Simulation summary

HgNaSbS4 in I-4, No. 82 by DFT-LDA (remark: doubtful: it relaxed to a cell whose proportions differ from the given one's by over 8%) => elastic constant C11 25.46 GPa, elastic constant C12 22.56 GPa, elastic constant C13 16.45 GPa, elastic constant C33 17.74 GPa, elastic constant C44 8.34 GPa
GaCuZnIr in F-43m, No. 216 by DFT (PBEsol) (remark: doubtful: the cell is unstable against strain in DFT) => elastic constant C11 167.2 GPa, elastic constant C12 191.7 GPa, elastic constant C44 89.64 GPa
OsNaF6 in R-3m, No. 166 by SevenNet-l3i5 (machine-learned potential) (remark: doubtful: the cell is unstable against strain in DFT) => elastic constant C11 -12.79 GPa, elastic constant C12 66.41 GPa, elastic constant C13 17.30 GPa, elastic constant C33 22.06 GPa, elastic constant C44 3.97 GPa
PdZr8 in I4/mmm, No. 139 by PET-MAD-S 1.6 (machine-learned potential) => elastic constant C11 -55.88 GPa, elastic constant C12 222.4 GPa, elastic constant C13 72.66 GPa, elastic constant C33 109.1 GPa, elastic constant C44 41.86 GPa
SnCdGe2P4 in I-4, No. 82 by PET-OMat-S (machine-learned potential) => elastic constant C11 80.30 GPa, elastic constant C12 49.92 GPa, elastic constant C13 41.56 GPa, elastic constant C33 36.26 GPa, elastic constant C44 6.62 GPa
LiBa4AuC2O10 in I-42m by MACE-MPA-0 (machine-learned potential) => elastic constant C11 115.8 GPa, elastic constant C12 38.32 GPa, elastic constant C13 38.13 GPa, elastic constant C33 93.37 GPa, elastic constant C44 -0.19 GPa
MgB2C2 in I4/mcm, No. 140 by DFT (PBEsol) (remark: doubtful: the cell is unstable against strain in DFT) => elastic constant C11 258.3 GPa, elastic constant C12 542.9 GPa, elastic constant C13 -3.15 GPa, elastic constant C33 157.7 GPa, elastic constant C44 25.07 GPa
BiLaBa2O6 in R-3, No. 148 by r2SCAN meta-GGA (remark: doubtful: the cell is unstable against strain in DFT) => elastic constant C11 166.5 GPa, elastic constant C12 114.5 GPa, elastic constant C13 78.61 GPa, elastic constant C33 161.2 GPa, elastic constant C44 12.63 GPa
PtIrAl2 in Fm-3m by DFT (PBEsol) (remark: doubtful: the cell is unstable against strain in DFT) => elastic constant C11 148.1 GPa, elastic constant C12 258.5 GPa, elastic constant C44 109.6 GPa
SnBi2PbO6 in R3, No. 146 by HSE06 hybrid DFT (remark: doubtful: the cell is unstable against strain in DFT) => elastic constant C11 100.5 GPa, elastic constant C12 83.86 GPa, elastic constant C13 12.96 GPa, elastic constant C33 33.84 GPa, elastic constant C44 4.30 GPa
Li2RbAs in Fm-3m, No. 225 by SevenNet-l3i5 (machine-learned potential) (remark: doubtful: the cell is unstable against strain in DFT) => elastic constant C11 56.27 GPa, elastic constant C12 13.37 GPa, elastic constant C44 -47.03 GPa
MoCu2 in I4/mmm by SevenNet-0 (machine-learned potential) => elastic constant C11 181.2 GPa, elastic constant C12 179.0 GPa, elastic constant C13 118.9 GPa, elastic constant C33 140.3 GPa, elastic constant C44 50.41 GPa
scheelite LuNbO4 in I41/a by DFT (PBEsol) (remark: doubtful: the cell is unstable against strain in DFT) => elastic constant C11 281.9 GPa, elastic constant C12 130.9 GPa, elastic constant C13 73.04 GPa, elastic constant C33 229.6 GPa, elastic constant C44 32.97 GPa
Sb2Al2N3P in P3m1, No. 156 by SevenNet-l3i5 (machine-learned potential) (remark: doubtful: it relaxed to a cell whose proportions differ from the given one's by over 8%) => elastic constant C11 224.4 GPa, elastic constant C12 122.3 GPa, elastic constant C13 92.12 GPa, elastic constant C33 242.5 GPa, elastic constant C44 -18.20 GPa
MoNb3O6 in R3, No. 146 by PET-OMat-S (machine-learned potential) (remark: doubtful: the cell is unstable against strain in DFT) => elastic constant C11 215.9 GPa, elastic constant C12 211.9 GPa, elastic constant C13 203.3 GPa, elastic constant C33 295.1 GPa, elastic constant C44 129.8 GPa
IrAgLi2Cl6 in P-3m1, No. 164 by DFT (PBEsol) (remark: doubtful: the cell is unstable against strain in DFT) => elastic constant C11 7.76 GPa, elastic constant C12 19.40 GPa, elastic constant C13 2.17 GPa, elastic constant C33 27.38 GPa, elastic constant C44 -5.28 GPa